Calculated properties

rev-vdW-DF2 gives an Ir(111) substrate with a pseudomorphic Fe coating (remark: the same calculation in r2SCAN+rVV10 missed its lab check on wetting) an energy per atom to add ML 1, referenced to strain-free bulk metal (negative if wetting) of 0.11 eV, a γ(1 ML/substrate) − γ(bare substrate), with μ_metal = E_bulk of 0.26 J/m^2, an E_b(1 ML) = (E_slab + N E_atom − E_ML/slab)/N of 4.93 eV and an energy per film atom to move the first monolayer from on top of the substrate to just below its top layer of -0.38 eV. RPBE predicts that pseudomorphic Mo on bare TiN(100) (remark: the same calculation in r2SCAN+rVV10 missed its lab check on wetting) has an energy per atom to add ML 1, referenced to strain-free bulk metal (negative if wetting) of 1.66 eV, an energy cost per atom of growing monolayer 2 from strain-free bulk metal of -0.15 eV, an energy cost per atom of growing monolayer 3 from strain-free bulk metal of 0.31 eV, a γ(1 ML/substrate) − γ(bare substrate), with μ_metal = E_bulk of 2.98 J/m^2 and an E_b(1 ML) = (E_slab + N E_atom − E_ML/slab)/N of 3.99 eV. DFT-PBEsol gives an Fe(100) substrate with a pseudomorphic Co coating (remark: the same calculation in r2SCAN+rVV10 missed its lab check on wetting) an energy per atom to add ML 1, referenced to strain-free bulk metal (negative if wetting) of -0.10 eV, an energy cost per atom of growing monolayer 2 from strain-free bulk metal of 0.13 eV, an energy cost per atom of growing monolayer 3 from strain-free bulk metal of 0.05 eV, a γ(1 ML/substrate) − γ(bare substrate), with μ_metal = E_bulk of -0.20 J/m^2, an E_b(1 ML) = (E_slab + N E_atom − E_ML/slab)/N of 5.92 eV and an energy per film atom to move the first monolayer from on top of the substrate to just below its top layer of 0.00 eV. DFT-PBEsol gives a cobalt film strained to the in-plane lattice constant of bare, titanium-terminated TiN(111) (remark: the same calculation in r2SCAN+rVV10 missed its lab check on wetting; the slab's magnetism may be an artefact) an energy per atom to add ML 1, referenced to strain-free bulk metal (negative if wetting) of 0.32 eV, an energy cost per atom of growing monolayer 2 from strain-free bulk metal of 0.70 eV, an energy cost per atom of growing monolayer 3 from strain-free bulk metal of 0.62 eV, a γ(1 ML/substrate) − γ(bare substrate), with μ_metal = E_bulk of 0.67 J/m^2 and an E_b(1 ML) = (E_slab + N E_atom − E_ML/slab)/N of 5.50 eV.